{"compound": "AlN(10-10), with one F on each top Al and one H on each top N, after adsorbing 2.2 HF per nm²", "system": "surface area of 0.93 nm² per cell", "method": "r2SCAN+rVV10", "remark": "a rebuilt layer, which a real surface needn't reach", "⟨q_Bader⟩, added H, CN_N = 1 [e]": 0.40, "d(H-N), mean for added H bonded to 1 N [angstrom]": 1.023}
{"compound": "bare amorphous InGaZnO4", "system": "N atom (in C2H6N; bonded to 2 C, and to Ga of the surface) of the adsorbed product of the step Ta(NMe2)5 → Ta(NMe2)4* + NMe2*, coverage 0.86 per nm²", "method": "r2SCAN ΔSCF on r2SCAN+rVV10 geometries", "remark": "not checked against measurements; one small patch, and a learned potential made the glass; the product may have lower forms", "core-level N 1s binding-energy shift (relative to N bonded to 2 C and Ta in gaseous Ta(NMe2)5, the mean over its unlike such atoms) [eV]": 1.11, "initial-state part of the N 1s shift (relative to N bonded to 2 C and Ta in gaseous Ta(NMe2)5, the mean over its unlike such atoms) [eV]": 1.93, "final-state (screening) part of the N 1s shift (relative to N bonded to 2 C and Ta in gaseous Ta(NMe2)5, the mean over its unlike such atoms) [eV]": -0.82}
{"compound": "the reaction RuCp(CO)* → Ru(Cp)* + CO* on Ru(0001)", "method": "r2SCAN+rVV10//rev-vdW-DF2", "remark": "the same calculation in rev-vdW-DF2 missed its lab check", "E_TS − E_IS, with the adsorbed reactant as initial state [eV]": 0.28}
{"compound": "otherwise hydrogen-terminated Si(110) surface", "system": "band of the rock of SiH2 bonded to Cl and Si (mixed with the motion of the slab's own bonds; Si-Cl stretch of Cl bonded to Si; one mode per cell) at the reacting site after the step SiH2Cl2(g) → SiH2Cl* + Cl* (at two bonded surface atoms (bare Si and bare Si)), in-plane cell area of 1.3 nm²", "method": "rev-vdW-DF2", "remark": "the product may have lower forms", "harm. freq. [cm^-1]": 472}
{"compound": "hydroxyl-terminated wurtzite ZnO(0001) with bridging OH at a surface density of 5.6 nm⁻²", "system": "Zr atom (in Cl3Zr; bonded to 3 Cl, and to 2 O of the surface) of the adsorbed product of the step O-H* + ZrCl4 → O-ZrCl3* + HCl, adsorption density 0.92 nm⁻²", "method": "r2SCAN ΔSCF on r2SCAN+rVV10 geometries", "remark": "not checked against measurements; the slab has an unscreened polarization field; the product may have lower forms; less sure for a transition metal in a compound", "initial-state contribution to the Zr 3d5/2 core-level shift relative to Zr bonded to 4 Cl in gas-phase ZrCl4 [eV]": -3.57}
{"compound": "gas-phase reaction Al(CH3)3 + Si(OH)(NH2)3 → Al(OSi(NH2)3)(CH3)2 + CH4", "system": "second reactant: a molecular model of a silanol on nitride; surface modeled: silicon nitride", "method": "PW6B95-D3(BJ)//ωB97X-D3(BJ)", "remark": "not checked against measurements", "ΔH‡(298 K) relative to separated reactants on the singlet surface [kJ/mol]": -33.2}
{"compound": "gas-phase electron-impact dissociative ionization e + Al(SH)3 → Al(SH)2⁺ + SH + 2e", "method": "CCSD(T)//ωB97X-D3(BJ)", "remark": "not checked against measurements", "0 K thermochemical threshold energy [eV]": 11.14}
{"compound": "In2O3 with an amorphous structure", "system": "O atom (neighbours In at 2.08 Å (which has 4 O), In at 2.19 Å (4 O), In at 2.24 Å (5 O), In at 2.29 Å (7 O); 2.55 Å from the defect) at an O vacancy (charge 0; the missing O was bonded to 3 In; nearest metals In at 1.8 Å, In at 1.8 Å, In at 2.5 Å, In at 3.4 Å and In at 3.7 Å)", "method": "r2SCAN ΔSCF", "remark": "not checked against measurements; a learned potential made the glass", "O 1s BE shift vs. mean O BE of the defect-free film [eV]": 0.46}
{"compound": "Si in place of one Ni atom 1.6 Å below the Ni/Si-terminated NiSi(010) surface", "system": "axes b < a < c", "method": "BEEF-vdW on rescaled rev-vdW-DF2 geometries", "remark": "the same calculation in rev-vdW-DF2 missed its lab check on pure metals; metastable, as a structure with a displaced host atom lies lower", "E_f(Si_Ni) vs. solid Si and FM bulk Ni [eV]": 1.81, "E_seg (vs. equivalent site 5.0 Å deep, negative when this site is preferred) [eV]": -0.67}
{"compound": "AbA BaB-stacked van der Waals heterostructure of monolayer MoSSe (S-Mo-Se, S side down) on monolayer MoSe2", "system": "stacking notation starts at the bottom, capitals mark anions, common in-plane lattice imposed on the layers", "method": "rev-vdW-DF2 in Quantum ESPRESSO on VASP's geometries", "remark": "not checked against measurements; a Janus layer's step is sensitive to this code's pseudopotentials", "ΔV (top vacuum − bottom vacuum) [mV]": 568.4}
{"compound": "amorphous HfO2 surface bearing 6.7 OH groups per nm²", "system": "reaction O-H* + HfCpCl3 → O-HfCl3* + CpH (HfCpCl3 = trichloro(cyclopentadienyl)hafnium) at a full inhibitor layer of bis(dimethylamino)dimethylsilane (bound by SiMe2(NMe2)2 + H* → SiC4H12N* + C2H7N; 1.7 per nm²), less one molecule per cell,, A = 1.19 nm² per cell", "method": "optB88-vdW//r2SCAN+rVV10", "remark": "not checked against measurements; a higher saddle may lie on the way; an unconfirmed saddle; one patch of a glass that a learned potential made; other bonds change too", "transition-state energy relative to the separated reactants [eV]": -0.89, "E_TS − E_IS, with the adsorbed state as initial state (IS) [eV]": 0.42, "inhibitor-induced shift in transition-state energy (inhibited minus uninhibited surface, each at its best site) [eV]": 0.28}
{"compound": "a-In–Ga–Zn–O with cation ratio In:Ga:Zn = 1:3:6", "system": "O atom (neighbours Ga at 1.92 Å (which has 4 O), Zn at 1.99 Å (4 O), Zn at 2.01 Å (4 O), Zn at 2.07 Å (4 O); 2.55 Å from the defect) at an O vacancy (charge +2; the missing O was bonded to 4 Zn; nearest metals Zn at 2.2 Å, Zn at 2.3 Å, Zn at 2.5 Å, Zn at 2.6 Å and Zn at 2.7 Å)", "method": "HSE06 ΔSCF on r2SCAN geometries", "remark": "not checked against measurements; a learned potential made the glass; without the cell's charged background, about 0.2 eV higher per unit of positive charge", "O 1s BE shift vs. mean O BE of the defect-free film [eV]": 0.66}